Computed values

Compound	Symmetry	Case	Theory	Result
La4AlSbN	Cmcm	-	r2SCAN+rVV10	abs(C_Q) for Sb 106 MHz; maximum antimony nuclear quadrupole resonance (NQR) frequency 30.9 MHz; principal EFG component V_zz at the N site 3.90 ×10²¹ V/m²; asymmetry parameter η of the N EFG tensor 0.01; abs(C_Q) for N 1.93 MHz; maximum nitrogen nuclear quadrupole resonance (NQR) frequency 1.45 MHz
Bi₂ScInO₆	R3, No. 146	-	r2SCAN	m_e* 0.73 mₑ
Ca₈Mg₂Cu	C2/m, No. 12	-	r2SCAN	enthalpy of formation 0.00 eV atom⁻¹
CaRuSn4	I4/mcm	-	r2SCAN	bare conduction-electron plasma energy E_p 2.08 eV; minimum unscreened ħω_p over polarizations 1.69 eV; lowest plasmon energy 14.55 eV; solar absorptance of an opaque sample 46 %; visible transmittance T_vis at a film thickness of 10 nm 27 %; spectral width of the hyperbolic regime 0.00 eV
V₆MnFe	P4/mmm, No. 123	-	r2SCAN	V 3d orbital occupancy per atom 4.0; centroid of the occupied V 3d PDOS (E_F = 0) -1.52 eV; Mn 3d orbital occupancy per atom 5.9; centroid of the occupied Mn 3d PDOS (E_F = 0) -1.98 eV; Fe 3d orbital occupancy per atom 6.8; centroid of the occupied Fe 3d PDOS (E_F = 0) -2.36 eV
ScTiAl₄	F4̄3m, No. 216	-	r2SCAN	magnetic polarization J 0.10 T; spin polarization at E_F -33 %
YSF	C2/m, No. 12	-	r2SCAN	calculated VBM–CBM gap 3.30 eV
HgIn	R-3m	-	r2SCAN	absorptive part of the interband relative permittivity at 3 eV 6.8; absorptive part of the interband relative permittivity at 5 eV 1.8
Y₂IrZn	P2₁/m, No. 11	193Ir Mössbauer resonance	r2SCAN	isomer shift (IS) at the Ir site relative to Ir metal 1.98 mm/s
Ce3Cu4Sn4	Immm	-	r2SCAN	enthalpy of formation -0.54 eV atom⁻¹
VMo4Rh5	Pmmm	-	r2SCAN	average atomic basin volume of vanadium from Bader analysis 10.1 Å3; average atomic basin volume of molybdenum from Bader analysis 13.4 Å3; average atomic basin volume of rhodium from Bader analysis 15.8 Å3
YB₃O₆	Pca2₁, No. 29	-	r2SCAN	electron DOS mass m_de 4.5 mₑ; N_c at 300 K 2.4e+20 cm^-3; energy offset of the second conduction band from the first 0.00 eV; effective mass of holes 5.0 mₑ; hole DOS mass m_dh 6.4 mₑ; N_v at 300 K 4.1e+20 cm^-3